First-principles data

r2SCAN run on WNiB (Cmcm), on the lattice of TaNiB finished: electron-phonon mass enhancement parameter λ = 0.387, electronic MFP λ_e (T = 300 K) = 6.057 nm
PBEsol run on niobium monoxide (NbO) (Pm-3m) finished: electron-phonon mass enhancement parameter λ = 0.466, electronic MFP λ_e (T = 300 K) = 9.141 nm
PBEsol run on Ir3Au (Cmmm) finished: electron-phonon mass enhancement parameter λ = 0.573, electronic MFP λ_e (T = 300 K) = 3.598 nm
PBEsol run on ScVB4 (Immm), on the lattice of ScTaB4 finished: electron-phonon mass enhancement parameter λ = 0.139, electronic MFP λ_e (T = 300 K) = 17.09 nm
r2SCAN run on ScMgAl (Imma) finished: electron-phonon mass enhancement parameter λ = 0.334, electronic MFP λ_e (T = 300 K) = 5.982 nm
r2SCAN run on Y2IrSi (Amm2) finished: electron-phonon mass enhancement parameter λ = 0.553, electronic MFP λ_e (T = 300 K) = 3.547 nm
r2SCAN run on Ta2VCN2 (Cm), on the lattice of Ta2NbCN2 finished: electron-phonon mass enhancement parameter λ = 0.518, electronic MFP λ_e (T = 300 K) = 2.577 nm
PBEsol run on palladium (Pd) (Fm-3m), +3.6% uniaxial strain along [110], other dimensions held finished: electron-phonon mass enhancement parameter λ = 0.363, electronic MFP λ_e (T = 300 K) = 6.922 nm
r2SCAN run on Ru7Pt (Fmm2) finished: electron-phonon mass enhancement parameter λ = 0.505, electronic MFP λ_e (T = 300 K) = 5.793 nm
PBEsol run on AuCuZn2 (Pmmn) finished: electron-phonon mass enhancement parameter λ = 0.377, electronic MFP λ_e (T = 300 K) = 14.31 nm
PBEsol run on rutile-type ruthenium dioxide, +1% uniaxial strain along [100] finished: electron-phonon mass enhancement parameter λ = 0.932, electronic MFP λ_e (T = 300 K) = 4.339 nm
r2SCAN run on TaMoGe2Si2 (C2/m) finished: electron-phonon mass enhancement parameter λ = 0.261, electronic MFP λ_e (T = 300 K) = 10.51 nm